First-principles data

Crystal; Space group; Method; Result
Ge5Si11; Cm; r²SCAN; "elastic stiffness C44 76.8 GPa; elastic stiffness C55 75.1 GPa; elastic stiffness C66 51.0 GPa; elastic stiffness C15 4.9 GPa; elastic stiffness C25 5.5 GPa; elastic stiffness C35 -10.4 GPa"
C12H8MnN4S2; C2/c; r2SCAN+rVV10; elastic stiffness C46 -5.1 GPa
Sc7Co2Te2; Imm2; r²SCAN; "elastic stiffness C44 29.8 GPa; elastic stiffness C55 34.4 GPa; elastic stiffness C66 47.4 GPa"
Cu2ScAlO4; P-3m1; r²SCAN; "elastic stiffness C11 240 GPa; elastic stiffness C12 83.4 GPa; elastic stiffness C13 105 GPa; elastic stiffness C33 487 GPa; elastic stiffness C44 28.8 GPa; elastic stiffness C14 -3.7 GPa"
PtIrO4; P2/m; r²SCAN; "elastic stiffness C11 271 GPa; elastic stiffness C12 155 GPa; elastic stiffness C13 232 GPa; elastic stiffness C22 500 GPa; elastic stiffness C23 185 GPa; elastic stiffness C33 326 GPa"
SrNi2GeN; Cmcm; r²SCAN; "elastic stiffness C11 167 GPa; elastic stiffness C12 61.5 GPa; elastic stiffness C13 95.0 GPa; elastic stiffness C22 216 GPa; elastic stiffness C23 60.0 GPa; elastic stiffness C33 197 GPa"
C24H18BrCo2KO8; P-1; r2SCAN+rVV10; "elastic stiffness C24 0.1 GPa; elastic stiffness C25 -1.5 GPa; elastic stiffness C26 -2.8 GPa; elastic stiffness C34 3.5 GPa; elastic stiffness C35 -3.2 GPa; elastic stiffness C36 -2.6 GPa"
Sr12Ag6Al; Im-3; r²SCAN; "elastic stiffness C11 34.1 GPa; elastic stiffness C12 13.5 GPa; elastic stiffness C44 9.0 GPa"
C6H12MnN8O4; P-1; r2SCAN+rVV10; "elastic stiffness C24 -0.1 GPa; elastic stiffness C25 1.9 GPa; elastic stiffness C26 1.5 GPa; elastic stiffness C34 -0.9 GPa; elastic stiffness C35 -2.4 GPa; elastic stiffness C36 0.3 GPa"
CsEuZnSe3; Cmcm; r2SCAN+rVV10; "elastic stiffness C44 7.1 GPa; elastic stiffness C55 19.9 GPa; elastic stiffness C66 17.0 GPa"
Pd2CuAg; R-3m; r²SCAN; "elastic stiffness C11 240 GPa; elastic stiffness C12 112 GPa; elastic stiffness C13 110 GPa; elastic stiffness C33 259 GPa; elastic stiffness C44 46.6 GPa; elastic stiffness C14 23.4 GPa"
Y5Rh2Ag; I4/mcm; r²SCAN; "elastic stiffness C11 87.4 GPa; elastic stiffness C12 58.2 GPa; elastic stiffness C13 54.5 GPa; elastic stiffness C33 75.4 GPa; elastic stiffness C44 18.3 GPa; elastic stiffness C66 22.9 GPa"